DFT results

DFT-r2SCAN gives a free-standing 1.77 nm thick (111) film of CoSi [P213] (28 atomic layers, unlike faces with the top one Co-terminated and cut 0.71 Å above the next Si layer, 300 K, current along [10-1], by projection on atomic spheres) (remark: magnetic here, unlike the bulk, perhaps spuriously; functionals differ widely on its moments) a fraction of the ballistic conductance carried by layer 1 from the top (Co) of 2.5 %, a fraction of the ballistic conductance carried by layer 2 from the top (Si) of 1.7 %, a fraction of the ballistic conductance carried by layer 3 from the top (Co) of 6.3 %, a fraction of the ballistic conductance carried by layer 4 from the top (Si) of 0.2 %, a fraction of the ballistic conductance carried by layer 5 from the top (Co) of 5.0 % and a fraction of the ballistic conductance carried by layer 6 from the top (Si) of 0.5 %.

DFT-r2SCAN gives an unsupported (10-11) film with a thickness of 1.05 nm, made of Re [P63/mmc, No. 194] (N = 10 atomic layers, both surfaces ending in Re, truncated 0.35 Å above the next plane, T = 300 K, J ∥ [1-210], atomic-sphere-projected weights) a relative contribution of atomic layer 1 from the top to the ballistic conductance of 14.2 %, a relative contribution of atomic layer 2 from the top to the ballistic conductance of 14.7 %, a relative contribution of atomic layer 3 from the top to the ballistic conductance of 6.9 %, a relative contribution of atomic layer 4 from the top to the ballistic conductance of 6.7 % and a relative contribution of atomic layer 5 from the top to the ballistic conductance of 7.5 %.

DFT-r2SCAN gives an unsupported (010) film with a thickness of 3 nm, made of NiSi [Pnma, No. 62] (18 atomic planes, ordered array of 3.5 H adatoms per nm² on the upper surface, at 300 K, current flow in the [100] direction, resolved by projecting onto atom-centered spheres) a relative contribution of atomic layer 6 from the top (nickel and silicon) to the ballistic conductance of 5.6 %, a relative contribution of atomic layer 7 from the top (nickel and silicon) to the ballistic conductance of 5.6 %, a relative contribution of atomic layer 8 from the top (nickel and silicon) to the ballistic conductance of 5.5 %, a relative contribution of atomic layer 9 from the top (nickel and silicon) to the ballistic conductance of 5.4 %, a relative contribution of atomic layer 10 from the top (nickel and silicon) to the ballistic conductance of 5.4 % and a relative contribution of atomic layer 11 from the top (nickel and silicon) to the ballistic conductance of 5.6 %.

DFT-r2SCAN predicts that a free-standing [110] nanowire (d = 1.58 nm) of NbP [I41md, No. 109] (58-atom Nb29P29 repeat unit, axial transport at 300 K, atomic-sphere projection) (remark: partly reconstructed from the ideal cut; magnetic here, unlike the bulk, perhaps spuriously; functionals differ widely on its moments) has a ballistic conductance projected onto the under-coordinated atoms, normalised to the total of 64.0 %.

DFT-r2SCAN gives a free-standing 4.12 nm thick (001) film of NbAs [I41md] (28 atomic layers, unlike faces with the top one Nb-terminated, 300 K, current along the more conductive in-plane <100> axis, by projection on atomic spheres) (remark: magnetic here, unlike the bulk, perhaps spuriously; very sensitive to the Fermi level) a fraction of the ballistic conductance carried by layer 13 from the top (Nb) of 2.5 %, a fraction of the ballistic conductance carried by layer 14 from the top (As) of 0.5 %, a fraction of the ballistic conductance carried by layer 15 from the top (Nb) of 3.4 %, a fraction of the ballistic conductance carried by layer 16 from the top (As) of 0.4 %, a fraction of the ballistic conductance carried by layer 17 from the top (Nb) of 2.5 % and a fraction of the ballistic conductance carried by layer 18 from the top (As) of 0.5 %.

DFT-r2SCAN predicts that a free-standing 0.78 nm thick (10-11) film of TaSi2 [P6222] (20 atomic layers, both faces Si-terminated and cut 0.67 Å above the next Si layer, 300 K, current along [1-210], by projection on atomic spheres) has a fraction of the ballistic conductance carried by layer 13 from the top (Si) of 1.5 %, a fraction of the ballistic conductance carried by layer 14 from the top (Ta) of 8.0 %, a fraction of the ballistic conductance carried by layer 15 from the top (Ta) of 10.0 %, a fraction of the ballistic conductance carried by layer 16 from the top (Ta) of 12.3 %, a fraction of the ballistic conductance carried by layer 17 from the top (Si) of 1.5 % and a fraction of the ballistic conductance carried by layer 18 from the top (Si) of 2.6 %.